Simulation summary

HSE06 predicts that KBaIrH<sub>6</sub> (F-43m) has a computed band gap of 4.37 eV. r2SCAN+U shifted to the HSE06 gap gives Ca<sub>2</sub>CoPdO<sub>5</sub> (Cmc2<sub>1</sub>) a computed E<sub>onset</sub> − E<sub>g</sub> of 0.53 eV, a direct absorption onset at α = 10 μm⁻¹ of 2.31 eV, a direct optical absorption coefficient α at λ = 589 nm of 8.7 per μm and an ideal solar conversion efficiency of a 0.5 micron thick PV cell without phonon-assisted absorption of 20.0 %. r2SCAN predicts that CoNiPd (I4mm) has a CIELAB lightness L* of 88, a CIELAB red-green coordinate a* of -2, a CIE 1976 b* coordinate of 9 and a chroma (C*<sub>ab</sub>) of 9. r2SCAN gives KBCF6 (P21/c) a single-crystal elastic constant C46 of -0.8 GPa.